La3Cu4Ge4 in Immm, (121) surface by r2SCAN meta-GGA (remark: on (121), nearest to Ge and La) => DFT-r2SCAN reaction barrier for NH3 dissociation starting from the free molecule and clean surface 0.17 eV, energy barrier for NH3 dissociation from the molecularly adsorbed state (r²SCAN) 1.06 eV, r2SCAN saddle-point energy for NH3 dissociation 0.17 eV, dissociative chemisorption energy of NH3 with fragments on neighbouring sites at the r²SCAN level -0.87 eV
CuZrSiP in P4/nmm, (112) face by r2SCAN meta-GGA (remark: on (112), with the saddle 0.31 eV below the gas) => DFT-r2SCAN reaction barrier for NH3 dissociation starting from the free molecule and clean surface 0.00 eV
CuThGeP in P4/nmm, (102) face by r2SCAN meta-GGA (remark: on (102), with the saddle 0.74 eV below the gas) => DFT-r2SCAN reaction barrier for NH3 dissociation starting from the free molecule and clean surface 0.00 eV